Simulation summary

| formula | case | functional | remark | initial-state contribution to the In 1s binding energy shift from the average over In atoms in the defect-free film [eV] | initial-state contribution to the In 1s binding energy shift, referenced to the same atom with no defect present [eV] |
|---|---|---|---|---|---|
| indium gallium oxide (amorphous, 2 In per 1 Ga) | In atom (bonded to 6 O; 3.34 Å from the defect) at interstitial H (charge -1; as H on metal; nearest metals In at 1.9 Å, In at 1.9 Å, Ga at 2.3 Å, In at 3.2 Å and Ga at 3.3 Å) | r2SCAN | not checked against measurements; a learned potential made the glass; usually not the lowest form at this charge; without the cell's charged background, about 0.2 eV higher per unit of positive charge; with the core hole its sign may differ | -0.16 | 0.07 |
| indium zinc oxide (amorphous, 5 In per 1 Zn) | In atom (with a share of the trapped electrons; neighbours O at 2.09, 2.14, 2.16 and 2.33 Å; nearest metal In at 2.95 Å; 2.38 Å from the defect) at an O vacancy holding one H (charge -1; as H on metal; the missing O was bonded to 3 In; nearest metals In at 1.8 Å, In at 2.1 Å, In at 2.4 Å, In at 3.4 Å and In at 3.6 Å) | r2SCAN | not checked against measurements; a learned potential made the glass; it may ionize in a larger cell; metals trap two of the electrons, and in HSE06 such forms are almost never as stable as charge +1; without the cell's charged background, about 0.2 eV higher per unit of positive charge; with the core hole its sign may differ | 0.51 | 0.65 |